DFT-r2SCAN run on cubic cesium sodium gallium fluoride (Cs2NaGaF6) (Fm-3m, cubic) finished: density ρ = 4.81 g cm⁻³, energy relative to the most stable decomposition products = 7 meV/atom, cohesive energy Ec = 4.12 eV/atom
r2SCAN+rVV10 run on tetragonal rubidium indium telluride (RbInTe2) (I4/mcm, tetragonal) finished: density ρ = 5.27 g cm⁻³, energy relative to the most stable decomposition products = -85 meV/atom, cohesive energy Ec = 3.02 eV/atom
r2SCAN+rVV10 run on triclinic NaNbBr2Cl6 (P-1, triclinic) finished: density ρ = 2.86 g cm⁻³, energy relative to the most stable decomposition products = 45 meV/atom, cohesive energy Ec = 3.19 eV/atom
r2SCAN+rVV10 run on orthorhombic ordered In0.25Ga0.75As0.25P0.75 (Amm2, orthorhombic) finished: density ρ = 4.64 g cm⁻³, energy relative to the most stable decomposition products = 62 meV/atom, cohesive energy Ec = 3.59 eV/atom